| Formula | System | Theory | Remark | Result |
|---|---|---|---|---|
| the reaction Ni(tmeda)Cl2* → Ni(CH3N(CH3)CH2CHN(CH3)CH3)Cl2* + H* on Si-terminated NiSi2(111) | tmeda: tetramethylethylenediamine | r2SCAN+rVV10//rev-vdW-DF2 | the same calculation in rev-vdW-DF2 missed its lab check; may be bound too weakly, as this method favours another spin; a much lower path may exist; it probably has a faster way to split | barrier height from the adsorbed reactant to the transition state 3.00 eV; apparent activation energy relative to the gas-phase reactant 1.64 eV |
| MoCl5(ads) → MoCl4(ads) + Cl(ads) on Mo(110) at an O precoverage of 10.7 nm⁻² | 1.12 nm² of surface per periodic cell | r2SCAN+rVV10//rev-vdW-DF2 | the same calculation in rev-vdW-DF2 missed its lab check on clean surfaces' barriers; the layer rearranges into a higher form than its reference, and a lower one may exist; it may split as it lands; the layer has a lower arrangement that the search missed; further bonds break past the saddle | barrier height from the adsorbed reactant to the transition state 0.65 eV |
| the reaction AlH(N(CH3)2)* → AlH* + N(CH3)2* on Al/Co-terminated CoAl(110) | - | rev-vdW-DF2 | this method missed its lab check | barrier height from the adsorbed reactant to the transition state 1.24 eV |
| elementary step H2* → 2H* on the W(110) surface | - | optB88-vdW//rev-vdW-DF2 | the same calculation in rev-vdW-DF2 missed its lab check | barrier height from the adsorbed reactant to the transition state 0.06 eV; apparent activation energy relative to the gas-phase reactant -0.31 eV |
| the reaction C2* → 2 C* on Si-terminated C49-TiSi2(021) (axes a < c < b) | - | optB88-vdW//rev-vdW-DF2 | the same calculation in rev-vdW-DF2 missed its lab check | barrier height from the adsorbed reactant to the transition state 0.83 eV |
| reaction Ti(Cp)* → Ti(cyclo[CCHCHCHCH])* + H* on Si-terminated TiSi(210) (axes b < c < a) | - | rev-vdW-DF2 | this method missed its lab check; the barrier may be too low, as DFT didn't follow the whole path | barrier height from the adsorbed reactant to the transition state 1.00 eV |
| reaction Ru(PhEt)(chd)* → Ru(cyclo[C(CHCH3)CHCHCHCHCH])(chd)* + H* on Ru(0001) precovered with 1.3 PhEt per nm² | 1.59 nm² cell, PhEt: ethylbenzene, chd: 1,3-cyclohexadiene | rev-vdW-DF2 | this method missed its lab check on clean surfaces' barriers | barrier height from the adsorbed reactant to the transition state 0.36 eV; transition-state destabilization relative to the clean surface, both energies referenced to the gas (positive = less stable) 0.76 eV |
| decomposition of surface-bound Mo(CO) to Mo* and CO* on Si-terminated tetragonal MoSi2 (112) | - | RPBE//rev-vdW-DF2 | - | barrier height from the adsorbed reactant to the transition state 1.35 eV |